Simulation summary

According to r2SCAN+rVV10 with HSE06 band edges, a film of Pnma SrHfO3(010) on P63/mmc CuAlO2(10-10) has a VBO (SrHfO3 − CuAlO2) of -1.43 eV and a CBO (SrHfO3 − CuAlO2) of 0.813 eV. At the r²SCAN level, Hf4Nb2ZnB10 [#166] shows an average volume per atom of 10.7 A^3/atom. According to r²SCAN, Ti6AuIn [Pm-3] has a net spin moment of 0.00 μB/atom. According to r²SCAN, Hf7Ti2CdSn2 [#123] has a net spin moment of 0.00 μB/atom.